Calculated properties

cubic C1 Li1 Tl1 (F-43m) by WC => frequency of the lowest Γ-point optical mode (negative values denote imaginary frequencies) 317.9 1/cm
Al3B2As5 (R3m) by r2SCAN meta-GGA => frequency of the lowest Γ-point optical mode (negative values denote imaginary frequencies) 56.43 1/cm, mean phonon thermal conductivity κph at a temperature of 300 K 37.73 W/(m·K), lattice thermal conductivity perpendicular to the c axis at 300 K 43.77 W/(m·K), lattice thermal conductivity (κxx + κyy + κzz)/3 at 300 K with one isotope per element 38.02 W/(m·K)
orthorhombic Au1 Bi1 O1 Se1 (Cmme), using the YAuOSe cell parameters by MACE-MPA-0 (machine-learned potential) => frequency of the lowest Γ-point optical mode (negative values denote imaginary frequencies) 24.78 1/cm
orthorhombic Al1 In1 P1 Sb1 (P2221), using the InAlAsSb cell parameters by MACE-MPA-0 (machine-learned potential) => frequency of the lowest Γ-point optical mode (negative values denote imaginary frequencies) 55.15 1/cm